| formula | space group | case | theory | result |
|---|---|---|---|---|
| orthorhombic C₆H₁₀N₂O₄ | #72 | at 4 GPa | optB86b-vdW | calculated smallest direct gap 1.528 eV |
| orthorhombic C₃H₅N₃O₈ | #36 | at 8 GPa | r²SCAN+D3(BJ) | calculated smallest direct gap 3.941 eV |
| triclinic C₁₈H₄I₄N₄S₄ | #2 | at 6 GPa | M06-HF | calculated smallest direct gap 6.662 eV |
| CrF6 | R-3 | +1.5% biaxial strain in the (11-20) plane | mBEEF | calculated smallest direct gap 1.977 eV |
| monoclinic RuO₄ (ruthenium tetraoxide) | #15 | -1.5% uniaxial strain along [100] | HSE06+D3(BJ) | calculated smallest direct gap 3.562 eV; median optical transition energy 6.297 eV |
| monoclinic C₃F₅AuClN | #11 | - | DSH | calculated smallest direct gap 6.806 eV |
| rhombohedral NaLuSe₂ | #166 | on the lattice of NaGdSe2 | HSEsol | calculated smallest direct gap 3.731 eV |
| Y2InAlN4 | C2/m | - | DFT-HSE06 | calculated smallest direct gap 2.942 eV |
| triclinic C₆H₈B₂Te₄ | #2 | at 2 GPa | HSE06+D3 | calculated smallest direct gap 1.921 eV |
| monoclinic C₁₆H₁₁BrO | #14 | at 1.5 GPa | HSE06+D3 | calculated smallest direct gap 2.608 eV; hole effective mass (harmonic mean over directions) 3.090 mₑ |
| triclinic C₂₄H₁₈NPS | #2 | at 1 GPa | HSE06+D3(BJ) | calculated smallest direct gap 3.648 eV; hole effective mass (harmonic mean over directions) 3.893 mₑ |
| orthorhombic Ge₂N₂O | #36 | +1.12% shear strain between [100] and [010] | DD-r²SCANH | calculated smallest direct gap 5.602 eV |